{"compound": "substrate-free HfO2 film with a thickness of 8 cation layers, cut parallel to the (001) plane of the polar Pca21 crystal", "system": "polar axis: c, supercell: 1×2, negative-to-positive face transfer: 1 O²⁻ per 52 Å²", "method": "LDA on r2SCAN+rVV10 geometries", "remark": "not checked against measurements", "E_vac at the face with positive polarisation charge referenced to E_vac at the face with negative polarisation charge [eV]": -0.35}
{"compound": "a free-standing (011) film of 8 cation layers cut from polar orthorhombic (Pca21) Hf0.5Zr0.5O2", "system": "polar axis c, Hf and Zr in alternate planes, with 2 × (F⁻ added on the positive face and O replaced by F on the negative face) per 37 Å² cell", "method": "r2SCAN on r2SCAN+rVV10 geometries", "remark": "not checked against measurements; it may have no barrier to the lower form; only metastable", "E_vac at the face with positive polarisation charge referenced to E_vac at the face with negative polarisation charge [eV]": 0.22}